compound & symmetry & system & functional & remark & result \\
\hline
Mo$_2$NbW$_2$ & Fmmm & (010) slab, 4.5 Å thick film & PBEsol & - & total density of states (TDOS) at E$_F$ 0.798 states/eV per atom \\
BaSi & Cmcm & (001) slab, 16.4 Å thick film & PBEsol & - & total density of states (TDOS) at E$_F$ 0.420 states/eV per atom \\
Ge$_2$NiRu & P2$_1$ & (100) slab, 14.3 Å thick film & r2SCAN+rVV10 & - & total density of states (TDOS) at E$_F$ 0.373 states/eV per atom \\
AgMgTiTl & F-43m & (110) slab, 12.0 Å thick film & PBE & - & total density of states (TDOS) at E$_F$ 0.800 states/eV per atom \\
tetragonal BaNi2As2 & I4/mmm & (100) surface, 8.2 Å film & PBEsol & doubtful & total density of states (TDOS) at E$_F$ 0.903 states/eV per atom \\
S$_2$Ta & R-3m & sheet, number of layers: 2 & WC & - & total density of states (TDOS) at E$_F$ 0.457 states/eV per atom \\
ReW$_2$ & - & (001) film, t$_{film}$ ≈ 13 Å, surface ∥ parent {110}_cubic, outermost W → Mo & PBEsol & - & total density of states (TDOS) at E$_F$ 0.967 states/eV per atom \\
HfSeTe & P3m1 & sheet, 1-layer slab & rev-vdW-DF2 & - & total density of states (TDOS) at E$_F$ 0.264 states/eV per atom \\
Ta5Nb & P2/m & (100) surface, 8.5 Å film & PBE & - & total density of states (TDOS) at E$_F$ 1.328 states/eV per atom \\
B$_5$CLa & P4mm & - & r2SCAN+SOC & - & total density of states (TDOS) at E$_F$ 0.197 states/eV per atom \\
Al$_4$AuCu & Cmme & (110) slab, 11.0 Å thick film & r2SCAN & doubtful & total density of states (TDOS) at E$_F$ 0.264 states/eV per atom \\
hexagonal NW & P-6m2 & - & PBEsol & - & total density of states (TDOS) at E$_F$ 0.506 states/eV per atom; ⟨v$_F$⟩ 7.104 10⁵ m/s \\